Simulation summary

- Al2CuGaIr2Ti3 (space group Amm2): hybrid DFT (HSE06) computed E_gap 0.00 eV
- PdTe (space group R3m), (11-20) surface, 5.5 Å film: DFT (r2SCAN) work function 4.97 eV